[EAM (force field)] L10 PdNi in P4/mmm (remark: without LO-TO splitting): top zone-centre optical mode = 254 1/cm